DFT results

1. lanthanum yttrium oxide (P3m1, trigonal), neutral vacant O site (site 8 of 9), 45-atom supercell: PBEsol mean outward relaxation of the nearest neighbours around the defect 0.016 angstrom, maximum change in position of a host atom 0.206 angstrom
2. trigonal tellurium (P3121, trigonal), (10-11) surface plane, film thickness 12.8 Å: WC (remark: doubtful: it includes the strain energy of another functional's geometry) surface energy per unit area 0.28 J/m^2
3. PbSb2Te4 (R-3m, rhombohedral), 2D form, 2-layer-thick film: rev-vdW-DF2 VBM depth below vacuum 4.96 eV
4. tin(IV) sulfide (I-42d, tetragonal): LDA volume 25.0 A^3/atom